Calculations on an Al vacancy near the SiO$_2$/polar-Al$_{0.25}$Ga$_{0.75}$N interfaces (5.8 Å deep in Al$_{0.25}$Ga$_{0.75}$N, measured from interface 1 (metal-polar (0001) face of Al$_{0.25}$Ga$_{0.75}$N against SiO$_2$), 4 N neighbours) with HSE (remark: one site in one model; the defect moves or rebonds away from this site; not converged with the cell's size; an unsure charge correction; this method missed its lab check) yield a vertical level above valence band of Al0.25Ga0.75N (charge +4 to +3) of 1.04 eV, a relaxation energy after the vertical transition (charge +4 to +3) of 0.73 eV, a vertical level above valence band of Al0.25Ga0.75N (charge +3 to +4) of -0.44 eV, a relaxation energy after the vertical transition (charge +3 to +4) of 0.75 eV and a mass-weighted displacement ΔQ between the charge states (+4/+3) of 2.2 amu^½ Å.